{"formula": "AlGaAg₂O₄", "sg": "C2/m, monoclinic", "xc": "DFT-PBEsol", "remark": "doubtful: the gap is so narrow that the bands may be inverted", "hole effective mass (harmonic mean over directions) [m_0]": 1.152}
{"formula": "Sn₃CdO₄", "sg": "P4mm, tetragonal", "xc": "rev-vdW-DF2", "volume per atom [Å^3/atom]": 18}
{"formula": "BiAuSr", "sg": "P6₃/mmc, hexagonal", "case": "under biaxial strain of +0.5% in the (101̄0) plane", "xc": "DFT-PBE", "minimum optical phonon frequency ω_min at the Γ point (imaginary modes negative) [1/cm]": -26.00}
{"formula": "CTa2", "sg": "P-3m1", "case": "on the lattice of CV2", "xc": "DFT-PBEsol", "bulk modulus B0 [GPa]": 654}
{"formula": "BiZrBaNaO₆", "sg": "F4̄3m, cubic", "xc": "PBE0@PBE", "computed direct band gap [eV]": 3.843}
{"formula": "ReSnSe₄", "sg": "P3m1, trigonal", "case": "at 2 GPa", "xc": "r2SCAN+rVV10", "total magnetic moment per atom [μ_B/atom]": 0.4}
{"formula": "NbHfO₄", "sg": "Pmmn, orthorhombic", "case": "under biaxial strain of +1% in the (001) plane", "xc": "DFT-PBE", "volume per atom [Å^3/atom]": 11}
{"formula": "P2TeO8", "sg": "Pnnm", "case": "started as P21/c", "xc": "PBE+D3(BJ)", "formation energy [eV atom⁻¹]": -1.6}
{"formula": "Pb₄NF₄Cl", "sg": "Cm, monoclinic", "xc": "rVV10", "volume per atom [Å^3/atom]": 22}
{"formula": "CeO₂", "sg": "P4₂/mnm, tetragonal", "xc": "DFT-r2SCAN", "remark": "doubtful: it includes the strain energy of another functional's geometry", "total energy relative to the CaF₂-type structure [meV per atom]": 166.6}
{"formula": "Mg₂SiGeO₆", "sg": "R3, rhombohedral", "case": "under biaxial strain of +1.5% in the (0001) plane", "xc": "DFT (LDA)", "out-of-plane strain ε⊥ for the (0001) orientation [%]": -0.808}
{"formula": "GeSi₂N₄", "sg": "Pm, monoclinic", "case": "+3.38% [001]/[010] shear strain", "xc": "GFN1-xTB (tight binding)", "elastic strain energy [meV per atom]": 2.640, "τ_shear [GPa]": 2.117}
{"formula": "TaTiSiGe", "sg": "Pmmm, orthorhombic", "xc": "DFT-PBE", "unit cell dimension a [Å]": 3.611, "lattice parameter b [Å]": 4.665, "c-axis length [Å]": 7.574, "density [g cm⁻³]": 8.578, "⟨dNN⟩ [Å]": 2.602, "minimum first-shell distance around Ti [Å]": 2.585}
{"formula": "Sn₂GePb", "sg": "P4̄m2, tetragonal", "xc": "DFT-PBEsol", "minimum optical phonon frequency ω_min at the Γ point (imaginary modes negative) [1/cm]": 30.44}
{"formula": "Cr₂YB₆", "sg": "Immm, orthorhombic", "xc": "SevenNet-l3i5 (machine-learned potential)", "modulus of rigidity (Hill average) [GPa]": 128.0, "Young's modulus (Voigt–Reuss–Hill average) [GPa]": 322.9, "νH": 0.261, "polycrystalline longitudinal sound velocity [km/s]": 8.751, "isotropic aggregate VS [km/s]": 4.978, "elastic Debye temperature θD [K]": 786.1}
{"formula": "Zr5CuPb3", "sg": "P63/mcm", "case": "-0.5% biaxial strain in the (0001) plane", "xc": "DFT-PBE", "out-of-plane strain ε⊥ for the (0001) orientation [%]": 0.274}